r2SCAN+rVV10 gives a freestanding anatase (I41/amd) TiO₂ (001) slab with 6 cation layers (lattice relaxed parallel to the surface, original as-cut areas, both faces bare) (remark: not checked against measurements; these methods wrongly put other TiO2 phases below rutile) an energy relative to the bulk rutile (P42/mnm) phase of 321.2 meV per cation and an energy of the crystal that it was cut from relative to the bulk rutile (P42/mnm) phase of -4.3 meV per cation.